Calculated properties

We ran r²SCAN on Mg$_{2}$ScPd [No. 216] and found that its resistivity at 300 K is 25.1 μΩ cm.
We ran r²SCAN on Zr6CuP2 [P-62m] and found that its resistivity at 300 K is 74.7 μΩ cm.
When TiRh$_{2}$Ga [No. 139] is calculated with GGA-PBEsol, the resistivity at 300 K is 22.0 μΩ cm.
We ran r²SCAN on Ta$_{4}$NbWC$_{3}$ [No. 156] and found that its resistivity at 300 K is 16.7 μΩ cm.
We ran GGA-PBEsol on LiO2 [Immm] and found that its resistivity at 300 K is 53.2 μΩ cm.
We ran GGA-PBEsol on ordered PdIn$_{0.5}$Al$_{0.5}$ [No. 123] and found that its resistivity at 300 K is 9.1 μΩ cm.
When Lu2In [P63/mmc] is calculated with GGA-PBEsol, the resistivity at 300 K is 72.7 μΩ cm.
We ran GGA-PBEsol on Sc$_{2}$TiB$_{6}$ [No. 191] and found that its resistivity at 300 K is 9.5 μΩ cm.
We ran GGA-PBEsol on Y3Au2Ge [P4/mmm] and found that its resistivity at 300 K is 61.9 μΩ cm.
We ran r²SCAN on ordered Zr$_{0.5}$Ti$_{0.5}$Si [No. 31] and found that its resistivity at 300 K is 22.3 μΩ cm.
When InCuSn [No. 216] is calculated with GGA-PBEsol, the resistivity at 300 K is 7.5 μΩ cm.
When IrCu$_{2}$ [No. 71] is calculated with GGA-PBEsol, the resistivity at 300 K is 7.2 μΩ cm.
We ran r²SCAN on MgPt$_{6}$Cu [No. 225] and found that its resistivity at 300 K is 11.1 μΩ cm.
When LaCuGa [No. 44] is calculated with r²SCAN, the resistivity at 300 K is 65.4 μΩ cm.
We ran GGA-PBEsol on Y$_{3}$InN [No. 221] (biaxially strained by +1.5% in the (001) plane) and found that its resistivity at 300 K is 24.4 μΩ cm.
We ran GGA-PBEsol on TiTaRu$_{2}$ [No. 63] and found that its resistivity at 300 K is 39.0 μΩ cm.
When Ir$_{2}$RhCu [No. 119] is calculated with GGA-PBEsol, the resistivity at 300 K is 12.0 μΩ cm.
We ran GGA-PBEsol on ScHfIr2 [Cmmm] and found that its resistivity at 300 K is 12.4 μΩ cm.
We ran r²SCAN on V$_{2}$PdCu [No. 123] (same cell size and shape as V$_{2}$NiCu) and found that its resistivity at 300 K is 18.9 μΩ cm.
When MgSi [No. 63] is calculated with r²SCAN, the resistivity at 300 K is 19.8 μΩ cm.
We ran r²SCAN on Sc$_{2}$SbSe [No. 160] (same cell size and shape as Sc$_{2}$SbTe) and found that its resistivity at 300 K is 129.4 μΩ cm.
We ran GGA-PBEsol on BaTaO$_{3}$ [No. 221] (same cell size and shape as BaScO$_{3}$) and found that its resistivity at 300 K is 11.7 μΩ cm.
When ZrMoSi [P-62m] is calculated with r²SCAN (remark: doubtful), the resistivity at 300 K is 140.2 μΩ cm.
When Zn$_{4}$Pt$_{2}$GaSi [No. 187] is calculated with r²SCAN, the resistivity at 300 K is 11.1 μΩ cm.